DFT results

When an H atom (neighbours Ga at 1.64 Å (which has 4 O), Zn at 1.84 Å (4 O); nearest O at 2.45 and 2.48 Å) at interstitial H (charge -1; as H on metal; nearest metals Ga at 1.6 Å, Zn at 1.8 Å, Zn at 2.5 Å, Ga at 2.6 Å and Zn at 2.7 Å) in amorphous InGaZnO4 generated with a cooling rate of 3 K/ps is calculated with LAK on r2SCAN geometries (remark: such values missed their lab check, which had only other elements; a learned potential made the glass; usually not the lowest form at this charge), the ²H QCC (C_Q) is 0.056 MHz and the electric field gradient asymmetry parameter is 0.51. We ran transition-state theory on r2SCAN+rVV10 on the reaction O-[C4H12NSi]* + Ta(NMe2)5 → O-Ta(NMe2)4* + [C4H12NSi]NMe2 (Ta(NMe2)5 = pentakis(dimethylamido)tantalum) at a full inhibitor layer of bis(dimethylamino)dimethylsilane (bound by SiMe2(NMe2)2 + H* → SiC4H12N* + C2H7N; 0.7 per nm²) on SiOCH model surface of methylated a-SiO2 (2.8 Si-CH3/nm², 1.4 OH/nm²) (1.45 nm² cell, gas at 10 Pa) (remark: not checked against measurements; a higher saddle may lie on the way; from a constrained structure, not a true saddle; one patch of a glass that a learned potential made; the slab may have a lower form; with estimated vibrations) and found that its log10 of the prefactor of the reaction from the adsorbed state in s⁻¹ at 250 °C is 13.9 and its decadic logarithm of the rate coefficient in s⁻¹ for reaction out of the adsorbed state at 250 °C is -15.4. We ran detailed balance with unit sticking on optB88-vdW//rev-vdW-DF2 on CO adsorbed on Ni-terminated δ-Ni2Si(100) (axes b < a < c) (remark: the same calculation in rev-vdW-DF2 missed its lab check on binding energies) and found that its log10 of the desorption rate constant in s⁻¹ at 200 °C is -2.7, its log10 of the desorption rate constant in s⁻¹ at 300 °C is 0.4 and its log10 of the desorption rate constant in s⁻¹ at 400 °C is 2.6. We ran r2SCAN with HSE06 band edges on gold in an interstitial position in β-Si3N4 (with the pure elements as reservoirs) (remark: a lower state may be missing; not checked against measurements) and found that its defect formation energy with EF halfway between the VBM and CBM is 4.50 eV and its q minimizing the formation energy E_f(q) at EF = Eg/2 above the VBM is 1 e. We ran B2GP-PLYP-D3(BJ)//ωB97X-D3(BJ) on the gas-phase dissociative ionization e⁻ + Fe(CO)3(NMe3) → Fe(CO)2(NMe3) + CO⁺ + 2 e⁻ (remark: not checked against measurements; spin-contaminated) and found that its thermochemical threshold at 0 K is 16.02 eV. We ran r2SCAN+rVV10 on a free-standing (011) film of 5 cation layers cut from monoclinic (P21/c) ZrO2 (bare) (remark: not checked against measurements) and found that its CN_eff (cation layer 1 from the higher-E_vac side) is 4.6, its CN_eff (cation layer 2 from the higher-E_vac side) is 6.1, its CN_eff (cation layer 3 from the higher-E_vac side) is 6.8, its CN_eff (cation layer 4 from the higher-E_vac side) is 6.4 and its CN_eff (cation layer 5 from the higher-E_vac side) is 5.2. We ran DD-PBE0 on HSE06 geometries on substitutional gold on the hafnium site in monoclinic HfO2 (charge +2, spin 1/2, about C1 symmetry, nucleus: O with 1 Au at 2.01 Å and 2 Hf at 2.16 to 2.22 Å, 2.64 Å from the atom with the most spin) and found that its isotropic ¹⁷O HFCC is -5.47 MHz, its anisotropic ¹⁷O hyperfine coupling constant b (A∥ = a + 2b) is -6.01 MHz, its ¹⁷O quadrupole coupling constant is -11.0 MHz and its ∫(ρ↑ − ρ↓) dV over the atom's Voronoi cell is 0.033 electrons. We ran rev-vdW-DF2 on the reaction RuO(chd)* → Ru(chd)* + O* on Ru(10-11) (chd: 1,3-cyclohexadiene) (remark: this method puts whole depositions too far uphill) and found that its ΔE of reaction with adsorbates at infinite separation is -0.31 eV. When Al-doped rutile TiO2 with 2 Al replacing Ti and 1 O vacancy per 16 formula units (lowest arrangement found, (101) film at 0% biaxial strain, space group Fmm2, the ideal rutile cell's axes) is calculated with DFT-LDA (remark: not checked against measurements; functionals give different space groups; for one orientation of the dopants; undoped rutile TiO2 comes out much too soft; includes local shifts around the defects), the avg. Ti polar shift ∥ a is 0.034 angstrom, the avg. Ti polar shift ∥ b is 0.034 angstrom and the average polar shift of Ti in the c direction is 0.000 angstrom. When an ordered alloy with B on 1 of 32 Si sites in Si (space group Fd-3m) (neutral Si31B cell of symmetry I-43m, in tension along [111], other stresses relaxed) is calculated with r2SCAN meta-GGA, the ΔV/V0 at 1% tensile strain is 0.6 %, the ΔV/V0 at 2.5% tensile strain is 1.5 %, the ΔV/V0 at 5% tensile strain is 3.2 %, the ΔV/V0 at 7.5% tensile strain is 5.0 %, the ΔV/V0 at 10% tensile strain is 6.9 % and the ΔV/V0 at 12.5% tensile strain is 8.9 %. When benzaldehyde adsorbed on bare W(110) (coverage 0.88 per nm², intact) is calculated with r2SCAN+rVV10, the deformation energy of the substrate is 0.46 eV, the deformation energy of the adsorbate is 3.02 eV, the adsorbate-surface interaction energy E_int at the adsorbed geometry is -8.33 eV and the E_ads,nl (nonlocal dispersion part of the adsorption energy) is -0.88 eV. When the reaction AlCpI2* → AlI2* + (Cp)* on Al-terminated θ-CuAl2(001) is calculated with r2SCAN+rVV10//rev-vdW-DF2 (remark: this method puts whole depositions too far uphill; an adsorbate has partly split), the ΔE of reaction with adsorbates at infinite separation is -0.07 eV. When dimethylbis(methylcyclopentadienyl)hafnium adsorbed on amorphous WO3 slab with a surface OH density of 4.1 per nm², modeling the native oxide on tungsten (1.46 nm² cell, gas at 10 Pa) is calculated with transition-state theory on rev-vdW-DF2//r2SCAN+rVV10 (remark: not checked against measurements; one patch of a glass that a learned potential made), the log10 θ_mol,eq (fractional, non-reactive) at 250 °C is -6.4. When a polar o-phase (Pca21) Hf0.5Zr0.5O2 (110) film with 8 layers of metal ions and vacuum on both sides (polar axis c, Hf and Zr in alternate planes, with 3 HF taken up on each face per 37 Å² cell) is calculated with r2SCAN+rVV10 (remark: not checked against measurements), the E_surf (mean of both faces, relative to the crystal and free HF at 0 K) is -0.97 J m-2, the E_rel w.r.t. monoclinic P21/c bulk and HF(g) at 0 K is -238.3 meV per cation, the parent bulk phase energy with the monoclinic (P21/c) bulk set to zero is 39.3 meV per cation and the [E(slab + n HF) − E(bare slab) − n E(HF)]/n is -2.244 eV. When solid Sc(C5H5)3 (molecular crystal, space group P212121, 4 formula units per primitive cell, hypothetical packing copied from the Yb analogue) is calculated with rev-vdW-DF2 (remark: this method missed its lab check on differences between like compounds), the zero-point energy contribution to the sublimation enthalpy is -3.7 kJ/mol. When the gas-phase dissociative electron attachment e⁻ + RhCp(NCMe) → Rh(NCMe) + Cp⁻ (NCMe: acetonitrile) is calculated with r2SCAN-D4//ωB97X-D3(BJ) (remark: not checked against measurements), the thermochemical threshold at 0 K is 1.45 eV.